Calculated properties

At the r²SCAN+D3(BJ)-ATM level, the (110) face of CuBO2 in I-42d (film 6.1 angstroms in thickness) shows a surface energy of 0.67 J/m2.

According to r2SCAN, the (100) surface of BaCaCdAs2 in Cmc21 (4.4 Å film) has a surface energy of 0.76 J/m2.

At the EAM (force field) level, the (101) face of Ni2PdTi3 in P4/mmm (film 10.8 angstroms in thickness) shows a surface energy of 1.70 J/m2.

According to SevenNet-l3i5 (machine-learned potential), the (110) face of La4Mg5Ca in P4/mmm (film 11.1 angstroms in thickness) has a surface energy of 0.50 J/m2.

At the HSE06 level, the (100) face of Ti5As2S in Pbam (film 10.2 angstroms in thickness) (remark: doubtful: it includes the strain energy of another functional's geometry) shows a surface energy of 2.03 J/m2.

According to PBEsol+D3, the (100) face of SnCs2Cl2I2 in I4/mmm (film 13.8 angstroms in thickness) (remark: doubtful: it includes the strain energy of another functional's geometry) has a surface energy of 0.26 J/m2.

According to HSE06, the (10-10) face of K2CsAt3 in P-3m1 (film 18.1 angstroms in thickness) has a surface energy of 0.22 J/m2.

At the LDA level, the (110) face of AuIrBa2Ge in P4/nmm (film 4.3 angstroms in thickness) (remark: doubtful: it includes the strain energy of another functional's geometry) shows a surface energy of 0.96 J/m2.

According to r2SCAN, the (110) face of InIr4Sc5 in P4/mmm (film 8.8 angstroms in thickness) has a surface energy of 1.79 J/m2.

According to PBEsol, the (001) face of Ga2CuBa in Cmcm (film 10.6 angstroms in thickness) has a surface energy of 0.95 J/m2.

According to PET-OMAD-S (machine-learned potential), the (10-10) surface of Ru4Pt in P63/mmc (7.0 Å film) has a surface energy of 2.80 J/m2.

According to PET-OMat-S+D3(BJ) (machine-learned potential), the (010) surface of CuAl2Se3I in Cm (7.8 Å film) has a surface energy of 0.60 J/m2.

At the r²SCAN+rVV10 level, the (11-20) face of 1T-PdSe2 in P-3m1 (film 3.8 angstroms in thickness) (remark: doubtful: it includes the strain energy of another functional's geometry) shows a surface energy of 0.59 J/m2.

According to r²SCAN+SOC, the (100) face of ZnHg2Cd2S5 in I-4m2 (film 6.1 angstroms in thickness) (remark: doubtful: it includes the strain energy of another functional's geometry) has a surface energy of 0.42 J/m2.

According to r2SCAN, the (11-20) face of SrBaSbI in R3m (film 4.9 angstroms in thickness) has a surface energy of 0.47 J/m2.

At the HSE12s level, the (11-20) face of Nb3TiC2P2 in P3m1 (film 4.9 angstroms in thickness) (remark: doubtful: it includes the strain energy of another functional's geometry) shows a surface energy of 2.67 J/m2.

At the HSE06 level, the (010) face of Ga3P2As in Cc (film 11.7 angstroms in thickness) shows a surface energy of 0.76 J/m2.

At the PET-OMat-S (machine-learned potential) level, the (010) face of Sn4CuNiCa2 in Amm2 (film 6.5 angstroms in thickness) (remark: doubtful: the cell's symmetry or starting geometry may have kept it from a lower structure) shows a surface energy of 0.62 J/m2.

At the r²SCAN+D3(BJ) level, the (010) face of AlIn2NP2 in Imm2 (film 7.9 angstroms in thickness) shows a surface energy of 1.03 J/m2.

According to r²SCAN+SOC, the (100) face of AlGa2CuSr in I-4m2 (film 6.3 angstroms in thickness) has a surface energy of 1.05 J/m2.

According to HSEsol, the (001) face of Au2Y in I4/mmm (film 17.9 angstroms in thickness) (remark: doubtful: it includes the strain energy of another functional's geometry) has a surface energy of 1.55 J/m2.

At the r²SCAN+SOC level, the (100) surface of Ti4MoIr3 in I4/mmm (6.6 Å film) (remark: doubtful: it includes the strain energy of another functional's geometry) shows a surface energy of 2.48 J/m2.

At the PET-OMat-S (machine-learned potential) level, the (100) face of Zn3Sr2As2O2 in I4/mmm (film 6.1 angstroms in thickness) shows a surface energy of 0.77 J/m2.

According to r²SCAN+SOC, the (11-20) face of Al3GaAsSb3 in P3m1 (film 6.4 angstroms in thickness) (remark: doubtful: it includes the strain energy of another functional's geometry) has a surface energy of 0.57 J/m2.

According to sX-LDA, the (100) face of Zn4BeS5 in I-4m2 (film 5.6 angstroms in thickness) (remark: doubtful: it includes the strain energy of another functional's geometry) has a surface energy of 0.70 J/m2.

According to SevenNet-0 (machine-learned potential), the (110) surface of SrCa2Al in P4/mmm (5.3 Å film) has a surface energy of 0.27 J/m2.

According to PBEsol, the (11-20) surface of CaPtAs in P-6m2 (8.4 Å film) has a surface energy of 1.07 J/m2.

According to LDA, the (110) face of IrNaK2H6 in Fm-3m (film 8.5 angstroms in thickness) (remark: doubtful: it includes the strain energy of another functional's geometry) has a surface energy of 0.53 J/m2.

At the HSE06 level, the (110) surface of Cu3SbTe4 in Pmn21 (11.1 Å film) (remark: doubtful: it includes the strain energy of another functional's geometry) shows a surface energy of 0.32 J/m2.

According to rev-vdW-DF2, the (11-20) face of Cd5S2Se3 in R3m (film 4.2 angstroms in thickness) (remark: doubtful: it includes the strain energy of another functional's geometry) has a surface energy of 0.38 J/m2.

According to mBEEF, the (0001) face of Ru3V in P6_3/mmc (film 6.3 angstroms in thickness) (remark: doubtful: it includes the strain energy of another functional's geometry) has a surface energy of 2.39 J/m2.

According to r2SCAN, the (110) surface of TiCo8 in I4/mmm (10.5 Å film) (remark: doubtful) has a surface energy of 2.53 J/m2.